First-principles data

NbSi2 (P6_222), interstitial sodium diffusion | r2SCAN meta-GGA | Bader charge on Na at the saddle point: 0.72 e | magnetic moment of Na at the transition state: 0 Bohr magnetons | relaxation volume at the saddle point: 24.9 Å3 | minimum Na-Si distance at the transition state: 2.62 Å | minimum Na-Nb distance at the transition state: 2.73 Å